Calculated properties

Task: estimate the HSE06 result for Nb₂BP (space group P6₃/mmc).
Answer: bulk elastic modulus 226 GPa